loss of one H atom from adsorbed SiH4 to the Mo(321) surface, leaving SiH3* and H*, at a silicon precoverage of 5.4 atoms per nm², slab cell with a surface area of 1.11 nm² / rev-vdW-DF2 (remark: this method missed its lab check on clean surfaces' barriers; an adsorbed state may be short-lived) / Ea,rev (from separately adsorbed products) 0.98 eV